First-principles data

Within WC, K2SBr5Cl (No. 107) (remark: doubtful: the cell and its end members may not have kept one structure) is found to have an energy of mixing from K2SCl6 and K2SBr6 in the Fm-3m structure of 3.198 meV/atom.
K2SBr3Cl3 (No. 42) was studied in PBEsol+D3(BJ), where its energy of mixing from K2SCl6 and K2SBr6 in the Fm-3m structure equals 6.999 meV/atom.